Compound & Space group & Case & Functional & Remark & Result \\
\hline
PbCdAg₂S₂Se₂ & Fmm2 & +2.4% shear strain between [100] and [010] & MACE-MPA-0 (machine-learned potential) & - & lowest zone-center optical phonon frequency (negative if imaginary) 32.62 1/cm \\
LuLaP₂ & P4/mmm & - & hybrid DFT (HSE06) & - & lowest zone-center optical phonon frequency (negative if imaginary) 84.88 1/cm \\
magnesium metasilicate post-perovskite & Cmcm & +1.12% shear strain between [010] and [100] & rigid-ion Morse (force field) & - & lowest zone-center optical phonon frequency (negative if imaginary) 140.0 1/cm \\
ordered Ge₀.₅Si₂.₅N₄ & F4̄3m & -0.8% uniaxial strain along [111] & DFT (r2SCAN) & - & lowest zone-center optical phonon frequency (negative if imaginary) 295.4 1/cm; isotropic average of the lattice thermal conductivity tensor at 300 K 86.76 W/(m·K); lattice contribution to the thermal conductivity normal to the c axis at 300 K 86.05 W/(m·K); κph ∥ c at 300 K 88.20 W/(m·K); lattice thermal conductivity (κxx + κyy + κzz)/3 at 300 K with one isotope per element 92.67 W/(m·K) \\
strontium peroxide & Immm & - & DFT (r2SCAN) & - & lowest zone-center optical phonon frequency (negative if imaginary) 187.0 1/cm \\
ordered Hg₀.₂₅Zn₀.₇₅Te & Amm2 & - & DFT (r2SCAN) & - & lowest zone-center optical phonon frequency (negative if imaginary) 22.42 1/cm \\
Al₂IrRhBa & I4̄m2 & - & DFT (PBEsol) & - & lowest zone-center optical phonon frequency (negative if imaginary) 97.08 1/cm; ab-plane electron-phonon resistivity at 300 K 22.63 uOhm cm; 300 K lattice-scattering resistivity along c 24.03 uOhm cm; e-ph coupling constant 0.143; electron MFP at 300 K 19.23 nm \\
TeSe₂ & C2 & -3% uniaxial strain along [010] & PET-OMat-S+D3(BJ) (machine-learned potential) & doubtful: it relaxed to a cell whose proportions differ from the given one's by over 8% & lowest zone-center optical phonon frequency (negative if imaginary) 64.01 1/cm \\
HgO2 & Pa-3 & at 15 GPa & DFT (PBEsol) & - & lowest zone-center optical phonon frequency (negative if imaginary) -27.53 1/cm \\
AuTa₄ & I4/m & +1% biaxial strain in the (110) plane & PET-OMAD-S (machine-learned potential) & - & lowest zone-center optical phonon frequency (negative if imaginary) 92.23 1/cm \\
tungsten digermanide & I4/mmm & -1% uniaxial strain along [110] & optB88-vdW & - & lowest zone-center optical phonon frequency (negative if imaginary) 152.2 1/cm \\
Ga₃In₄P₂As₅ & R3m & - & PET-OMAD-S (machine-learned potential) & - & lowest zone-center optical phonon frequency (negative if imaginary) 26.69 1/cm; isotropic average of the lattice thermal conductivity tensor at 300 K 11.04 W/(m·K); lattice contribution to the thermal conductivity normal to the c axis at 300 K 11.80 W/(m·K); κph ∥ c at 300 K 9.502 W/(m·K); lattice thermal conductivity (κxx + κyy + κzz)/3 at 300 K with one isotope per element 11.09 W/(m·K) \\